First-principles data

Formula	Space group	Method	Remark	Mixing energy relative to KRb3Cl4F4 and KRb3Br4F4 in the Amm2 structure [meV per atom]
Br2 Cl2 F4 K1 Rb3	Amm2	LDA	doubtful: it includes the strain energy of another functional's geometry	0.553
Br1 Cl3 F4 K1 Rb3	Amm2	HSE	doubtful: it includes the strain energy of another functional's geometry	-1.438